Crystal, Space group, Case, Functional, Remark, "log10 P (permeability in atoms/m/s, T = 100 °C)", "log10 P (permeability in atoms/m/s, T = 400 °C)", "log10 P (permeability in atoms/m/s, T = 800 °C)"
Ti2CN, I41/amd, "Cl migration by the interstitial mechanism, at rest Cl takes a site of C and pushes that atom out, in the fastest direction, along [001], under 1 bar of Cl2, as if the solution stayed dilute and no compound formed", PBEsol + harmonic transition-state theory on rescaled r²SCAN geometries and vibrations, "not checked against measurements; the lowest interstitial has a host atom off its site, which may take a high barrier to reach; in the undisturbed crystal it would dissolve less, bind to vacancies much more strongly and perhaps move faster; the small cell strains the interstitial, raising its energy; the small cell strains the saddle, raising its energy; a lower path may have been missed; reaching this path from the most stable site may cost more", -126.8, -62.6, -32.8